{"formula": "InAlP2", "sg": "P-4m2", "case": "Ag on In's site", "xc": "HSE", "highest thermodynamically stable charge state [e]": 1, "lowest thermodynamically stable charge state [e]": -2}
{"formula": "aqueous cleavage of the B-O bond of BF2-OSi(OH)3 (a cluster model of borosilicate glass) by F⁻ with NH4⁺", "case": "with 3 extra water molecules treated explicitly, 1 mol L⁻¹ preassembled etchant, via an associative pathway", "xc": "r²SCAN-D4/SMD//B3LYP-D4", "remark": "this method missed its lab check; the change with temperature is unreliable", "log10(k_Eyring/s⁻¹) per bond at 80 °C with 1 mol/L pre-associated etchant": -1.9}
{"formula": "Pt", "sg": "Fm-3m", "case": "Al migration by the vacancy mechanism, path: the lowest for long-range travel, on Pt's site, paired with a vacancy of Pt", "xc": "GGA-PBEsol", "remark": "this method missed its lab check", "E_m(ΔV/V_0 = -1.5%, hydrostatic strain) [eV]": 1.322, "E_m(ΔV/V_0 = +1.5%, hydrostatic strain) [eV]": 1.206, "minimum hopping barrier among orientations at ε_biaxial = -2% in the (111) plane [eV]": 1.271, "minimum hopping barrier among orientations at ε_biaxial = +2% in the (111) plane [eV]": 1.144, "diffusion barrier for the most favourable orientation under uniaxial [100] loading, strain -1% [eV]": 1.234, "diffusion barrier for the most favourable orientation under uniaxial [100] loading, strain +1% [eV]": 1.181}
{"formula": "5-atom Sb nucleus on a Rh(111) substrate", "case": "non-reacted adsorption configuration", "xc": "RPBE", "remark": "the same calculation in r2SCAN+rVV10 missed its lab check", "relative energy of the upright or heaped isomer with respect to the flat-lying isomer [eV]": 2.71}
{"formula": "hexagonal La2O3", "case": "Mn-on-La substitution (MnLa), charge 0, spin 2, about C1 symmetry, nucleus: O with 1 Mn at 1.93 Å and 4 La at 2.72 to 2.89 Å, 1.93 Å from the atom with the most spin", "xc": "DD-PBE0 on HSE06 geometries", "¹⁷O isotropic hyperfine coupling constant [MHz]": -0.87, "axial component of the ¹⁷O hyperfine tensor, (A∥ − A_iso)/2 [MHz]": 3.09, "¹⁷O C_Q [MHz]": -3.43, "Voronoi atomic spin population ρ [electrons]": 0.027}
{"formula": "the reactant complex of the gas-phase ligand exchange NbI5 + Al(CH3)2Cl → NbClI4 + Al(CH3)2I", "case": "singlet", "xc": "ωB97X-D3(BJ)", "separation of the aluminum and iodine atoms between which the reaction forms a bond [Å]": 2.81, "Al–I Mayer BO (bond made in the reaction)": 0.40}
{"formula": "4H-CSi", "sg": "P63mc", "case": "Mg-on-Si substitution next to a B-on-Si substitution (MgSi–BSi), on two quasi-cubic Si lattice sites, total spin moment 2 μB in the +1 charge state and 3 μB in the 0 charge state", "xc": "DD-r²SCAN", "remark": "the spin is unsure; a lower electronic state was found; such barriers missed their lab check, and real ones can be far lower", "classical hole capture barrier at charge 0 from the configuration coordinate diagram [eV]": 0.02, "Marcus-theory energy barrier to hole capture, initial charge 0 [eV]": 0.04}
{"formula": "Al3Ti", "sg": "I4/mmm", "case": "antisite disorder, D022 structure, long-range order parameter 0.75, where 1 is ordered and 0 random, begun with parallel moments", "xc": "GGA-PBEsol", "remark": "relaxed without spin", "approximate relative contribution of titanium to the PDOS at E_F [%]": 87, "approximate relative contribution of aluminum to the PDOS at E_F [%]": 13}